Computed values

compound, case, theory, substitution energy [eV]
beta-Si3N4, "germanium incorporated on the nitrogen sublattice (Ge_{N}) (site 2 of 2), substitution level 1/16", SevenNet-0 (machine-learned potential), 7.38